Computed values

r²SCAN run on Ta3Mo2Rh, (010) film, about 13 Å thick ({110} on the underlying cubic axes), with Mn for the outermost Mo finished: work function = 4.50 eV
GGA-PBEsol run on BaCaZnSe3 [Cmcm], Sr_Ba, sublattice concentration 1/6 finished: substitution energy = 0.30 eV
SG4 run on YCu6Ga6 [C2/m], Zn_Ga (site 3 of 3), sublattice concentration 1/12 finished: density of states within about 0.4 eV of the Fermi level = 0.264 states/eV per atom
vdW-DF2 run on Si7C2Ge5 [C2], neutral C-on-Ge antisite (site 3 of 3), 56-atom cell finished: computed widest gap near the Fermi level = 0.764 eV, computed gap between filled and empty levels = 0.764 eV